Calculated properties

PBEsol predicts that C15 Al₂Ca (Fd3̄m, no. 227) (r2SCAN structure) has a mean Fermi velocity vF of 8.04 ×10⁵ m/s.
HSE06//r²SCAN+rVV10 gives the reaction O(surface) + 2 HF(g) → 2 F(surface) + H2O(g) on initially bare ZrO₂(1̄11) (monoclinic phase), 1.5 O/nm² exchanged, 2 F in for every O out (1.33 nm² cell) (remark: not checked against measurements) a mean energy of reaction for building up this coverage from zero of -2.22 eV and a coverage-averaged reaction energy, 0.8 nm⁻² → this coverage of -2.16 eV.
HSE06 + Boltzmann transport with a constant mean free path predicts that orthorhombic ZrAu₄ (Pnma, no. 62) (r2SCAN structure, axes b < a < c) (remark: the same calculation in r2SCAN missed its lab check) has a Hall carrier concentration nH at 295 K (from the magnitude of the mean RH) of 4.23 ×10²² cm⁻³ and a Hall mobility per nm of mean free path at 295 K of 0.693 cm2/V·s.
r²SCAN+rVV10 gives a Si atom (bonded to H and 3 N) of intact adsorbed SiH(NMe2)3 on Si-terminated bare CoSi₂(111) surface (outermost trilayer Si-Co-Si) (coverage 0.91 per nm²) (remark: at best metastable, as a reacted form is lower) a bond length d(Si-H) of 1.46 Å, a Si-N bond length (min) of 1.71 Å, a largest bond length d(Si–N) of 1.81 Å and a height h above the top non-H atom of the adsorbate-free slab of 2.7 Å.
RPBE gives Mn grain boundary diffusion along the Σ9 (221)[11̄0] symmetric tilt boundary in fcc Cu (remark: the same calculation in r2SCAN missed its lab check; may depend on the cell's width) an activation energy in the easiest direction minus the bulk value of -0.80 eV and an activation enthalpy of s·δ·Dgb relative to volume diffusion, lowest-energy direction of -0.83 eV.
ωB97M-V//ωB97X-D3(BJ) predicts that the gas-phase electron-impact dissociative ionization e + SnClBr₃ → SnClBr₂⁺ + Br + 2e (remark: not checked against measurements) has a thermochemical reaction threshold ΔE(0 K) of 11.29 eV.
ωB97M-V/SMD//B3LYP-D4 with 12 explicit outer waters predicts that the aqueous equilibrium [MoO2(O2)(OH)]⁻ + H2O2 ⇌ [MoO(O2)2(OH)(H2O)]⁻ (ligand, in any protonation state: peroxide) (remark: not checked against measurements, and ωB97M-V/SMD's mean absolute error on binding constants is 1.8 log units) has a decimal logarithm of the equilibrium constant K at 25 °C of 5.3 and a ΔrG° at 25 °C of -30.1 kJ/mol.
B2GP-PLYP-D3(BJ)//ωB97X-D3(BJ) gives dissociative electron ionisation of an isolated LuH molecule into Lu⁺, neutral H and 2 outgoing electrons (remark: not checked against measurements) a thermochemical reaction threshold ΔE(0 K) of 8.22 eV.
r2SCAN gives Rh_Au at the ISF on the (111) plane in cubic Au (Fm3̄m, no. 225) a rhodium Bader net charge at the nearest site to the fault plane of 0.14 e, a nearest-neighbour distance of Rh at the site closest to the fault plane of 2.879 Å, a Bader charge of Rh far from the fault of 0.14 e, a nearest-neighbor distance of Rh far from the fault of 2.874 Å and a V_rel (far from the fault) of -4.2 Å³.
DD-RSH-CAM gives a zirconium substitutional on tungsten (ZrW) in 2H-WS₂ an E_ZPL (electron capture, initial charge -1) of 0.84 eV, a Franck–Condon shift for electron capture at charge -1 of 0.03 eV, an emission peak energy for radiative electron capture in charge state -1 of 0.80 eV and an emission bandwidth at 300 K for electron capture by a center of charge -1 of 0.10 eV.
harmonic transition-state theory on rev-vdW-DF2 predicts that the elementary step Nb(CH₃)₃Cl₂* + * → Nb(CH₂)(CH₃)₂Cl₂* + H* on NbSi₂(101̄2) with Si termination (remark: this method missed its lab check on barriers; a bond is so stretched that an adsorbate may be little more than its pieces; the barrier may be too low, as DFT didn't follow the whole path) has a log10 of the reverse rate coefficient in s⁻¹ per surface site at 300 °C, for unit coverages of the reacting species of 0.8.
r²SCAN+rVV10//rev-vdW-DF2 gives solid Co(C5Me5)2 (molecular crystal, space group Cmce, 2 formula units per primitive cell) (remark: the same calculation in rev-vdW-DF2 missed its lab check on differences between like compounds; melting and decomposition are ignored; the crystal has an imaginary mode; a very soft mode may overstate the entropy and pressure) a log10 vapour pressure (Pa) at 25 °C of -4.3, a log10 vapour pressure (Pa) at 100 °C of -0.2, a log10 vapour pressure (Pa) at 150 °C of 1.7, a log10 vapour pressure (Pa) at 200 °C of 3.2 and a temperature at which the vapour pressure of the solid reaches 1 Torr of 435 K.
r²SCAN-D4//PBE0-D3(BJ) gives the gas-phase reaction Co(CO)2(NO)(thf) → Co(CO)(NO)(thf) + CO (thf: tetrahydrofuran) (remark: this method missed its lab check; the functionals disagree widely; the program warned about an electronic state) a BDE at 298 K of 155.1 kJ/mol.
harmonic transition-state theory on optB88-vdW//rev-vdW-DF2 predicts that SiCl₂N(CH₃)₂(ads) → SiClN(CH₃)₂(ads) + Cl(ads) on Si-terminated tetragonal MoSi₂(112) (remark: the same calculation in rev-vdW-DF2 missed its lab check on barriers) has a log10(kf/s⁻¹) at 200 °C of 10.3, a log10(kf/s⁻¹) at 300 °C of 10.8, a log10(kf/s⁻¹) at 400 °C of 11.1 and a log10 of the reverse rate coefficient in s⁻¹ per surface site at 300 °C, for unit coverages of the reacting species of 9.5.
ωB97M-V//ωB97X-D3(BJ) gives the gas-phase dissociation Ir(cod)⁺ → Ir + cod⁺ (cod: 1,5-cyclooctadiene) (remark: not checked against measurements; includes a large, rough spin-orbit shift) an energy change on dissociation at 0 K of 5.68 eV.
r2SCAN predicts that the noncentrosymmetric orthorhombic Pca2₁ polymorph of HfO₂ ((001) film at -1% biaxial strain, uniform polarization reversal through the tetragonal structure) (remark: not checked against measurements) has a ferroelectric switching energy barrier of 88.6 meV per formula unit and a half the switched polarization along c of 55.4 μC/cm².
HSE06 on r²SCAN+rVV10 geometries gives a freestanding Hf₀.₅Zr₀.₅O₂ membrane with (001) faces and 6 cation layers, derived from the tetragonal P42/nmc polymorph (indexed on a 3.6 × 3.6 × 5.2 Å cell, Hf and Zr in alternate planes, with 1 × (O replaced by 2 F) on each face per 26 Å² cell) (remark: not checked against measurements; the film left that phase as it relaxed, and what it became depends on the search; the k-mesh can miss a band edge) an ionisation potential averaged over the two faces of 8.94 eV, a mean electron affinity of the two faces of 3.25 eV and a calculated energy gap (counting any surface states) of 5.7 eV.
r2SCAN predicts that Na interstitial in a-Y₂Si₂O₇ (charge +1, Fermi level at mid-gap, mean over cells' lowest sites) (remark: not checked against measurements; a learned potential made the glass; the glass settled further in some cells) has an incorporation energy with respect to bulk Na of -2.00 eV and an insertion energy relative to an isolated Na atom of -3.08 eV.
a collision-limit estimate on PBE0-D3(BJ) gives the gas-phase reaction Co(vtms)(CO)2(NO) → Co(vtms)(CO)(NO) + CO (vtms: vinyltrimethylsilane) (remark: not checked against measurements; the functionals disagree widely) an upper limit of log10 k∞ (k∞ in s⁻¹) at 200 °C of 7.1, an upper limit of log10 k∞ (k∞ in s⁻¹) at 300 °C of 9.0 and an upper limit of log10 k∞ (k∞ in s⁻¹) at 400 °C of 10.4.
harmonic transition-state theory on RPBE//rev-vdW-DF2 gives the surface reaction CH₂CC_ads → CHCC_ads + H_ads on single-crystal Mo(110) a log10(kf/s⁻¹) at 200 °C of 6.4, a log10(kf/s⁻¹) at 300 °C of 7.5, a log10(kf/s⁻¹) at 400 °C of 8.3 and a log10 of the reverse rate coefficient in s⁻¹ per surface site at 300 °C, for unit coverages of the reacting species of 4.7.
optB88-vdW//rev-vdW-DF2 gives Zn(C₂H₅)(hfac) on Rh(111) (hfac: hexafluoroacetylacetonate) (remark: the same calculation in rev-vdW-DF2 missed its lab check) an energy of adsorption (negative = exothermic) of -2.66 eV and a reaction energy of formation from solid zinc and the gases CH₄, H₂O, HF and H₂ of 8.29 eV.
r²SCAN+rVV10 predicts that the reaction Hf(NMe2)4 → Hf(NMe2)3* + NMe2* (Hf(NMe2)4 = tetrakis(dimethylamido)hafnium) at a full inhibitor layer of butanal (bound by butanal → C4H7O* + ½ H2; 4.0 per nm²) on clean (110) facet of W (1.48 nm² cell) (remark: the inhibitors move aside, over an unknown barrier) has a net Bader charge of the reacting W atom at the TS of 0.12 e, a net Bader charge of the reacting Hf atom at the TS of 2.42 e and a net Bader charge of the reacting N atom at the TS of -1.14 e.
PBE0-D3(BJ)//ωB97X-D3(BJ) gives gaseous GeCl3Br (name: bromotrichlorogermane) (remark: not checked against measurements) an adiabatic ionization potential of 10.68 eV, an EA_v of 0.97 eV, an adiabatic electron affinity Eea of 2.12 eV and a vertical electron detachment energy of the anion of 3.53 eV.
optB88-vdW//rev-vdW-DF2 gives the reaction 19/6 NiAl(s) + NiCl2(g) → 5/6 Ni5Al3(s) + 1/3 [AlCl3]2(g) (remark: this method missed its lab check, putting depositions too far uphill) a reaction energy without zero-point or thermal corrections of -3.54 eV, a free energy change of the reaction at 200 °C, 1 bar of each gas of -2.88 eV, a free energy change of the reaction at 300 °C, 1 bar of each gas of -2.75 eV and a free energy change of the reaction at 400 °C, 1 bar of each gas of -2.62 eV.
r²SCAN+rVV10//rev-vdW-DF2 predicts that ε-Ni₃N (remark: not checked against measurements) has a heat of formation of 0.0 eV atom⁻¹.
optB88-vdW//rev-vdW-DF2 predicts that NO* + * → N* + O* on Al-terminated Al₃Ti(110), with * a surface site (remark: the same calculation in rev-vdW-DF2 missed its lab check) has an ETS − EIS, with the adsorbed reactant as initial state of 0.05 eV.
ωB97M-V//ωB97X-D3(BJ) gives gaseous SnH3(SMe) (name: trihydrido(methanethiolato)tin) a Sn(5p) character of the attached electron's orbital at the anion's equilibrium geometry of 38 %, a S(3p) character of the attached electron's orbital at the anion's equilibrium geometry of 26 %, a Sn(5s) character of the attached electron's orbital at the anion's equilibrium geometry of 16 %, a H(1s) character of the attached electron's orbital at the anion's equilibrium geometry of 14 % and a r_rms (added-electron orbital, anion at its optimized geometry) of 2.4 Å.
PBE0-D3(BJ) gives the gas-phase reaction BaCp2 → BaCp + Cp (remark: not checked against measurements) a BDE at 298 K of 365.5 kJ/mol and a reaction entropy at 298 K and 1 bar of 161 J/(mol K).
LDA gives Pbca ZrO₂ with 6.25% Ge cation-site substitution and 3.12% uncompensated O-site vacancies (stress-free, one quasi-random Zr30Ge2O62 cell) (remark: not checked against measurements) a shortest cell edge in the pseudocubic setting of 4.976 Å, a middle pseudocubic lattice parameter of 5.055 Å and a largest of the three pseudocubic cell lengths of 5.216 Å.
rev-vdW-DF2 gives NH₂ on Ru(0001) (1.02 nm² cell) (remark: lies above a mixture of thinner and denser layers in rev-vdW-DF2) a φ (coverage 5.9 nm⁻²) of 3.20 eV and a Δq_Bader per adsorbate (mean, negative for electron gain) at 5.9 nm⁻² of -0.37 e.
CCSD(T)//PBE0-D3(BJ) predicts that the gas-phase reaction TeH(OMe) → TeH + OMe (remark: not checked against measurements; spin-orbit coupling is treated only roughly) has a BDE at 298 K of 202.8 kJ/mol.
PBEsol gives W-doped Σ3 (112)[11̄0] symmetric tilt grain boundary of fcc Ir (one solute atom per 0.72 nm²) (remark: only its sign in r2SCAN was checked against measurements) a solute-induced change in the work of separation per solute atom in the Rice-Wang model, lowest-energy site on either fracture surface (negative = embrittling) of -0.27 eV.